Simulation summary

formula & system & theory & remark & excess stress per face along the cell's 7.11 Å edge (positive if tensile) [N/m] & excess stress per face perpendicular to the cell's 7.11 Å edge (positive if tensile) [N/m] & magnitude of the shear excess stress per face along the cell's 7.11 Å edge [N/m] \\
\hline
substrate-free HfO$_{2}$ film with a thickness of 2 cation layers, cut parallel to the (111) plane of the polar Pca21 crystal & polar axis along c, 4 O per surface replaced by 2 F each, per 45 Å² cell & r²SCAN+rVV10 & not checked against measurements; includes the effect of the field from its faces' net charge; it may have no barrier to the lower form; only metastable & -2.51 & -1.20 & 0.39 \\